DFT results

DFT (r2SCAN) run on underdense amorphous InGaZnO₄ of density 5.24 g/cm³, Ga atom (bonded to 4 O at 1.86 to 1.92 Å), defect-free, quenched sample 2 (remark: such values missed their lab check; a learned potential made the glass) finished: nuclear quadrupole coupling constant C_Q of ⁷¹Ga = 25.4 MHz, quadrupolar asymmetry parameter ηQ = 0.17
rev-vdW-DF2//r2SCAN+rVV10 run on amorphous SiO₂ with an OH coverage of 4.1 nm⁻², etch step (*O)2SiF2 + H2O(g) → (*O)SiF2(OH) + *OH (H2O breaking the Si-O back bond; once the site has reacted with 1 HF), at a site where one Si atom starts bonded to F at 1.57, F at 1.58, O at 1.59, O at 1.61 Å, 1.45 nm² cell (remark: r2SCAN+rVV10 missed its lab check on barriers; one patch of a glass that a learned potential made; one site of one small amorphous model; the surface is metastable, as it has a lower form) finished: intrinsic barrier from the adsorbed state = 1.21 eV, relative energy of the transition state, with the separated reactants as zero = 0.54 eV, Eb,rev = 0.67 eV
DFT (r2SCAN) run on monoclinic HfO₂ (P2₁/c), Ir substituting for Hf (remark: this charge state isn't settled) finished: Ir–O nearest-neighbour bond length for charge +2 = 1.89 Å, Ir displacement from the ideal lattice site, charge state +2 = 0.24 Å
optB88-vdW//rev-vdW-DF2 run on CHCHCHC(a) → CCHCHC(a) + H(a) on IrAl(110)-Al/Ir (remark: not checked against measurements) finished: reaction energy for separately adsorbed reactants and products = -0.21 eV
rev-vdW-DF2 run on Ru(cyclo[C(CHCH3)CHCHCHCH])(dmpd) adsorbed on Ru(10-11), dmpd: 2,4-dimethylpentadienyl (remark: this method missed its lab check; close to its periodic image, so may depend on the cell's size; some starts fell apart, so it may be short-lived) finished: E_form (ref. Ru(s), CH₄(g), H₂(g)) = 9.95 eV